DFT results

DFT-r2SCAN gives MnTeSe [F-43m] a states at the Fermi level per eV per atom of its element (Mn 3d) of 0.12, a states at the Fermi level per eV per atom of its element (Te 5s) of 0.006, a states at the Fermi level per eV per atom of its element (Te 5p) of 0.19 and a states at the Fermi level per eV per atom of its element (Se 4p) of 0.14.

r2SCAN+rVV10 gives monoclinic Hg<sub>3</sub>Tl<sub>4</sub>O<sub>2</sub> [C2/m] a states at the Fermi level per eV per atom of its element (Hg 5d) of 0.001, a states at the Fermi level per eV per atom of its element (Tl 6s) of 0.017, a states at the Fermi level per eV per atom of its element (Tl 6p) of 0.027 and a states at the Fermi level per eV per atom of its element (O 2p) of 0.021.

DFT-r2SCAN predicts that cubic V<sub>6</sub>RhAu [Pm-3] has a states at the Fermi level per eV per atom of its element (V 3d) of 1.15, a states at the Fermi level per eV per atom of its element (Rh 4d) of 0.48 and a states at the Fermi level per eV per atom of its element (Au 5d) of 0.27.

DFT-r2SCAN predicts that cubic Ti<sub>3</sub>Sb has a states at the Fermi level per eV per atom of its element (Ti 3d) of 0.76, a states at the Fermi level per eV per atom of its element (Sb 5s) of 0.004 and a states at the Fermi level per eV per atom of its element (Sb 5p) of 0.065.

DFT-r2SCAN predicts that monoclinic Ni<sub>5</sub>Pt<sub>2</sub>Ga<sub>2</sub> [C2/m] has a states at the Fermi level per eV per atom of its element (Ni 3d) of 1.14, a states at the Fermi level per eV per atom of its element (Pt 5d) of 0.48, a states at the Fermi level per eV per atom of its element (Ga 4s) of 0.061 and a states at the Fermi level per eV per atom of its element (Ga 4p) of 0.19.

DFT-r2SCAN predicts that monoclinic GdPaRh<sub>2</sub> [P2<sub>1</sub>/m] has a states at the Fermi level per eV per atom of its element (Gd 5d) of 0.56, a states at the Fermi level per eV per atom of its element (Gd 4f) of 0.028, a states at the Fermi level per eV per atom of its element (Pa 6d) of 0.51, a states at the Fermi level per eV per atom of its element (Pa 5f) of 0.75 and a states at the Fermi level per eV per atom of its element (Rh 4d) of 0.12.

DFT-r2SCAN predicts that monoclinic RhTi<sub>4</sub>S<sub>8</sub> [C2/m] has a states at the Fermi level per eV per atom of its element (Rh 4d) of 1.11, a states at the Fermi level per eV per atom of its element (Ti 3d) of 0.87 and a states at the Fermi level per eV per atom of its element (S 3p) of 0.13.

DFT-r2SCAN gives Ni2In-type MnNiGe a states at the Fermi level per eV per atom of its element (Mn 3d) of 0.28, a states at the Fermi level per eV per atom of its element (Ni 3d) of 0.34, a states at the Fermi level per eV per atom of its element (Ge 4s) of 0.027 and a states at the Fermi level per eV per atom of its element (Ge 4p) of 0.20.